First-principles data

## orthorhombic Zr4RuCu (space group Cmmm), biaxial ε_∥ = +1%, (100) plane
PBEsol results
volume per atom: 18.8 A^3/atom

## orthorhombic ordered YPd2Sn0.5Si1.5 (space group Amm2)
r2SCAN results
volume per atom: 18.2 A^3/atom

## tetragonal NiCo2Pt (space group P4/mmm)
mBEEF results
volume per atom: 12.0 A^3/atom

## orthorhombic Cu3S (space group Cmcm)
BEEF-vdW results
remark: doubtful: it relaxed to a cell whose proportions differ from the given one's by over 8%
volume per atom: 14.3 A^3/atom